Calculations on Cs₃I₂Cl₃ (P4/mmm) with r²SCAN+rVV10 yield a heat of formation of -1.72 eV atom⁻¹.